* LiTiPd6(201) surface [P4/mmm]: r²SCAN E_surf 1.5 J/m^2
* InZr4N3 [P6_3/mmc]: r²SCAN incompressibility 184 GPa
* Ag5Zn4(411) surface [I4/mmm]: r²SCAN (remark: perhaps lowered by a distortion) E_surf 1.0 J/m^2
* Zn2Fe3CrO8(11-23) surface [R-3m]: r²SCAN+U E_surf 1.6 J/m^2
* FeCo2(102) surface [I4/mmm]: r²SCAN E_surf 2.8 J/m^2
* NbNiAs2 [Pnma]: r²SCAN magnetic moment 0.0 Bohr magnetons per atom
* Rb2HgGeTe4 [I-42m]: r²SCAN+rVV10 calculated density 5.69 g cm⁻³, energy relative to the most stable decomposition products -20 meV atom⁻¹, cohesive energy 2.70 eV per atom
* WTe3O12 [R-3], temperature: 300: r²SCAN+rVV10 κ_L along the highest-κ direction at 300 K (r2SCAN, BTE) 43.97 W m-1 K-1, isotropic average of the lattice thermal conductivity tensor at 300 K without isotopic disorder (phonon Boltzmann equation, r2SCAN meta-GGA) 35.17 W m-1 K-1, four-phonon contribution to the total scattering rate of heat-carrying phonons at 300 K (BTE, r2SCAN) 3.0 %, mean free path above which phonons carry half of the heat at 300 K (Boltzmann transport, r²SCAN) 80.8 nm, κ_L along a at 300 K (BTE, r2SCAN) 29.79 W m-1 K-1, b-axis lattice thermal conductivity at 300 K from the Boltzmann transport equation with r2SCAN 29.79 W m-1 K-1
* GeSiS3 [P2_1/c]: r²SCAN+rVV10 calculated density 2.82 g cm⁻³, energy relative to the most stable decomposition products 26 meV atom⁻¹, cohesive energy 4.17 eV per atom
* Mg4CuIn3 [P4/mmm], (104) surface: r²SCAN E_surf 0.6 J/m^2
* ZnAl2GeN4 [I-42m]: r²SCAN+D4 average volume per atom 11 Å³/atom
* Mg3ZnGa3 [C2/m], gap: HSE06: Meep, on r²SCAN reticle-induced offset in best focus between two pitches 19.7 nm, dense-line contrast of the mask 94.0 %
* Zn2TeO5 [C2/c]: r²SCAN, from the elastic constants polycrystalline longitudinal sound velocity 5.83 km/s, shear-wave speed in the polycrystal 2.70 km/s, Debye temperature θ_D calculated from elastic constants 397 K
* La2CoGaO6 [R-3]: r²SCAN+U calculated density 7.34 g cm⁻³, energy relative to the most stable decomposition products -3 meV atom⁻¹
* BaSnS3 [Pnma]: HSE calculated band gap E_g 1.7 eV
* Ti8CN3 [Cmmm]: r²SCAN formation energy per atom -1.3 eV per atom